Calculated properties

With r2SCAN meta-GGA, we obtain for InBSb₂ (space group Cm) (remark: doubtful) a mean Fermi velocity of 6.828 10⁵ m/s.
With GGA-PBE, we obtain for TiS (space group P-6m2) (+2% uniaxial strain along [0001]) a mean Fermi velocity of 2.238 10⁵ m/s, an energy relative to the unstrained cell of 4.392 meV/atom and a uniaxial stress, positive in tension of 5.230 GPa.
Calculations on TiPd (space group R-3m) with AM05 yield a mean Fermi velocity of 3.247 10⁵ m/s and an energy relative to the CsCl type structure of 96.70 meV/atom.
With GGA-PBEsol, we obtain for NiAs-type CrTe (space group P6₃/mmc) (remark: doubtful) a mean Fermi velocity of 3.603 10⁵ m/s.
With GGA-PBEsol, we obtain for Eu2HgAl (space group Fm-3m) a mean Fermi velocity of 2.452 10⁵ m/s and a largest spin moment on one atom of 6.735 μB.
With PBE+U, we obtain for AlB2-type HoB₂ (under biaxial strain of +2% in the (0001) plane, other dimensions fixed) a mean Fermi velocity of 6.064 10⁵ m/s, a largest spin moment on one atom of 3.980 μB, an energy relative to the unstrained cell of 11.77 meV/atom and a mean in-plane stress, positive in tension of 7.890 GPa.
With GGA-PBEsol, we obtain for Al₂AsSb (space group P4/mmm) (at 1 GPa) (remark: doubtful) a mean Fermi velocity of 6.334 10⁵ m/s.
With DFT-LDA, we obtain for NbMo₂ (space group P-3m1) (remark: doubtful) a mean Fermi velocity of 7.416 10⁵ m/s.